Simulation summary

According to r²SCAN, CGeSbSc4 (Cmcm) has an avg. Im ε_inter for λ from 800 to 2500 nm of 17.